Simulation summary

We ran HSE06 ΔSCF on r2SCAN+rVV10 geometries on a surface Zn atom (bonded to 4 O, and to Cl of the adsorbate; 1.0 Å below the adsorbate-free surface's top heavy atom) beside intact adsorbed BCl3 on hydroxylated wurtzite ZnO(0001), with 5.6 bridging OH per nm² (coverage 0.92 per nm²) (remark: its lab check passed, but had no case like this; the slab has an unscreened polarization field; the slab's own field lowers the top's lines by roughly 0.2 eV against the substrate's; at best metastable, as a reacted form is lower; a bond of the surface opens) and found that its Zn 2p3/2 binding energy shift relative to the substrate peak is 0.08 eV.